DFT-PBEsol gives Al3NiPt (P3m1) a density of states within about 0.4 eV of the Fermi level of 0.236 states/eV per atom and an energy of mixing from Al3Ni2 and Al3Pt2 in the P-3m1 structure of 12.88 meV/atom. DFT-HSE06 predicts that V12NiSi3 (No. 47) has a density of states within about 0.4 eV of the Fermi level of 0.790 states/eV per atom. DFT-r2SCAN gives a neutral N interstitial in La2Au4Ga3Si (P-4m2) (30-atom cell) a density of states within about 0.4 eV of the Fermi level of 0.426 states/eV per atom. DFT-r2SCAN predicts that ZrPdPtSi2 (I-4m2) has a density of states within about 0.4 eV of the Fermi level of 0.506 states/eV per atom and an energy of mixing from ZrPt2Si2 and ZrPd2Si2 in the I4/mmm structure of -15.72 meV/atom. DFT-PBEsol predicts that BaYMn4P4 (P4/mmm) has a density of states within about 0.4 eV of the Fermi level of 0.711 states/eV per atom, a spin polarisation near the Fermi level of -26.67 % and a largest spin moment on one atom of 1.378 μB. DFT-r2SCAN predicts that a La_Au⁰ center in La2AuGe (No. 123) (32-atom host supercell) has a density of states within about 0.4 eV of the Fermi level of 0.829 states/eV per atom. rev-vdW-DF2 gives a Sn_Pt⁰ center (site 2 of 2) in La5Pt2Sn (No. 69) (32-atom host supercell) a density of states within about 0.4 eV of the Fermi level of 1.078 states/eV per atom. DFT-r2SCAN predicts that a Ru_Co center (next to 9 Co and 3 Ni) in Co2NiAl (No. 160) (25% Ru doping) has a density of states within about 0.4 eV of the Fermi level of 0.822 states/eV per atom, a spin polarisation near the Fermi level of -24.55 %, a net spin moment of the cell of 5.964 μB and a largest spin moment on one atom of 2.030 μB. mBEEF predicts that a H_i⁰ center in Sc6ZnBi2 (No. 189) (27-atom host supercell) has a density of states within about 0.4 eV of the Fermi level of 1.095 states/eV per atom. DFT-PBEsol predicts that InGa5Al2N4P4 (P1) (remark: doubtful: it relaxed to a cell whose proportions differ from the given one's by over 8%) has a density of states within about 0.4 eV of the Fermi level of 0.070 states/eV per atom and an energy of mixing from In3AlN2P2 and Ga3AlN2P2 in the Cm structure of 43.29 meV/atom. rev-vdW-DF2 gives Pd2AgSe4 (No. 141) a density of states within about 0.4 eV of the Fermi level of 0.470 states/eV per atom. DFT-PBEsol predicts that Co7Cu3 (No. 187) has a density of states within about 0.4 eV of the Fermi level of 0.987 states/eV per atom, a spin polarisation near the Fermi level of -54.59 % and a largest spin moment on one atom of 1.608 μB.